When a (102) slab of tetragonal BaIrSi3 in I4mm, tetragonal is calculated with DFT (r2SCAN), the surface energy γ is 1.04 J m⁻².

When Ruddlesden-Popper Ca4Ti3O10 is calculated with DFT (r2SCAN), the net magnetic moment μ is 0.00 μ_B/atom.

When monoclinic TeS2O8 in C2/c, monoclinic is calculated with r2SCAN+rVV10, the calculated minimum direct band gap is 4.05 eV.

We ran r2SCAN+U on VF2 in Pmn21 and found that its theoretical density is 3.87 g cm⁻³ and its energy relative to competing phases is 22 meV/atom. In the lab, VF2 (tetragonal, P42/mnm) shows a density of 3960 kg/m³.

We ran DFT (r2SCAN) on orthorhombic Cu4AlSi in Amm2, orthorhombic and found that its net magnetic moment μ is 0.00 μ_B/atom.

We ran DFT (r2SCAN) on tetragonal MgSiTeO6 in P42nm, tetragonal and found that its theoretical density is 5.27 g cm⁻³, its energy relative to competing phases is 92 meV/atom and its cohesive energy is 4.95 eV/atom.

We ran r2SCAN+rVV10 on cubic Li2BeGe in F-43m, cubic and found that its net magnetic moment μ is 0.00 μ_B/atom.

We ran r2SCAN, on the structure from r2SCANh on triclinic Bi8Zr3Ti5O28 in P1, triclinic and found that its ion-clamped dielectric constant from the r2SCAN meta-GGA is 5.76.

When K2AgAl3Te6 in C2/c (temperature: 300) is calculated with Boltzmann equation in PET-MAD, on a structure that the potential relaxed and DFT didn't, the average lattice thermal conductivity at 300 K from the Boltzmann transport equation with a machine-learned potential is 0.50 W/mK, the phonon thermal conductivity in the direction of highest conductivity at 300 K from Boltzmann transport calculations with an ML potential is 0.64 W/mK, the lattice thermal conductivity along the least conductive direction at 300 K (BTE, machine-learned potential) is 0.29 W/mK, the anisotropy factor κ_lat(max)/κ_lat(min) at T = 300 K from the BTE with MLIP force constants is 2.24, the average isotopically pure lattice thermal conductivity at 300 K (BTE, machine-learning potential) is 0.50 W/mK and the avg. phonon linewidth/frequency (300 K, BTE, ML potential) is 3.20 %.

When orthorhombic Ag3Ru4Te8SeCl in Pmn21, orthorhombic is calculated with DFT (r2SCAN), the bulk modulus K is 86 GPa.

When Ti9N8 in P-31m is calculated with DFT (r2SCAN), the formation enthalpy is -1.88 eV/atom.

When RaNiO3 in P63/mmc is calculated with r2SCAN, for its lowest face, the surface energy is 0.67 J m⁻² and the E_vac − E_VBM for this surface is 3.60 eV.

We ran DFT (r2SCAN) on Co4RhIr in P4/mmm and found that its bulk modulus K is 228 GPa.

We ran hybrid DFT (HSE06) on hexagonal SiP2O7 in P63/m, hexagonal and found that its formation enthalpy is -2.42 eV/atom.

When a (021) slab of orthorhombic NdBi2 in Cmcm, orthorhombic is calculated with r2SCAN+rVV10, the work function is 4.09 eV.

We ran DFT (r2SCAN) on monoclinic Rb6Sn2O7 in P21, monoclinic and found that its calculated band-gap energy is 2.91 eV.